First-principles data

Compound, Case, Method, Remark, Result
amorphous In-Zn-O with In:Zn = 1:3, "Zn atom (bonded to 3 O; to 4 O without the defect; 2.25 Å from the defect) at an O vacancy holding one H (charge -1; as H on metal; the missing O was bonded to 3 In and 1 Zn; nearest metals In at 1.7 Å, Zn at 2.0 Å, Zn at 2.2 Å, Zn at 2.7 Å and Zn at 3.0 Å)", r2SCAN meta-GGA, "such values missed their lab check; a learned potential made the glass; it may ionize in a larger cell; metals trap two of the electrons, and in HSE06 such forms are almost never as stable as charge +1", quadrupole coupling C_Q of ⁶⁷Zn 46.3 MHz; field-gradient asymmetry η 0.66
low-density amorphous InGaZnO4 (5.24 g/cm³), "Zn atom (with a share of the trapped electrons; neighbours O at 1.92 and 1.94 Å; nearest metal Ga at 2.55 Å; 1.4 Å from the defect) at an O vacancy (charge 0; the missing O was bonded to 1 Ga and 2 Zn; nearest metals Zn at 1.4 Å, Zn at 1.6 Å, Ga at 1.6 Å, Zn at 3.5 Å and Ga at 3.6 Å)", r2SCAN meta-GGA, such values missed their lab check; a learned potential made the glass, quadrupole coupling C_Q of ⁶⁷Zn 43.8 MHz; field-gradient asymmetry η 0.19
"amorphous mixed oxide of indium, gallium and zinc in the atomic proportions 1:1:2", "Zn atom (bonded to 4 O; 3.09 Å from the defect) at interstitial H (charge +1; as a hydroxyl; nearest metals Zn at 2.3 Å, Ga at 2.4 Å, Ga at 2.7 Å, Zn at 2.9 Å and Zn at 3.1 Å)", HSE06 on r2SCAN geometries, such values missed their lab check; a learned potential made the glass; includes a lasting rearrangement of the glass, quadrupole coupling C_Q of ⁶⁷Zn 20.4 MHz
amorphous In-Ga-Zn oxide (In:Ga:Zn = 3:1:2), "Zn atom (bonded to 4 O; 2.43 Å from the defect) at interstitial H (charge -1; as H on metal; nearest metals In at 1.7 Å, Zn at 2.4 Å, Zn at 2.4 Å, Zn at 2.5 Å and In at 2.8 Å)", HSE06 on r2SCAN geometries, such values missed their lab check; a learned potential made the glass; usually not the lowest form at this charge, quadrupole coupling C_Q of ⁶⁷Zn 26.6 MHz
amorphous In-Ga-Zn oxide (In:Ga:Zn = 1:3:6), "Zn atom (bonded to 5 O at 1.90 to 2.48 Å), defect-free, quenched sample 1", HSE06 on r2SCAN geometries, "such values missed their lab check; a learned potential made the glass; the sign means little, as η is near 1", quadrupole coupling C_Q of ⁶⁷Zn -14.6 MHz
"amorphous mixed oxide of indium, gallium and zinc in the atomic proportions 1:1:4", "Zn atom (bonded to 5 O; to 4 O without the defect; 2.35 Å from the defect) at interstitial H (charge +1; as a hydroxyl; nearest metals Zn at 2.3 Å, Ga at 2.4 Å, Ga at 2.7 Å, Zn at 2.8 Å and Zn at 3.2 Å)", HSE06 on r2SCAN geometries, such values missed their lab check; a learned potential made the glass; includes a lasting rearrangement of the glass, quadrupole coupling C_Q of ⁶⁷Zn -9.3 MHz
"amorphous mixed oxide of indium, gallium and zinc in the atomic proportions 5:1:6", "Zn atom (bonded to 5 O at 1.99 to 2.25 Å), defect-free quenched configuration #4", LAK on r2SCAN geometries, such values missed their lab check; a learned potential made the glass, quadrupole coupling C_Q of ⁶⁷Zn -15.7 MHz
amorphous Ga-Zn oxide (Ga:Zn = 1:5), "Zn atom (bonded to 4 O; 3.17 Å from the defect) at interstitial H (charge +1; as a hydroxyl; nearest metals Zn at 2.3 Å, Zn at 2.4 Å, Zn at 2.5 Å, Zn at 2.7 Å and Zn at 3.0 Å)", HSE06 on r2SCAN geometries, "such values missed their lab check; a learned potential made the glass; the sign means little, as η is near 1", quadrupole coupling C_Q of ⁶⁷Zn 23.6 MHz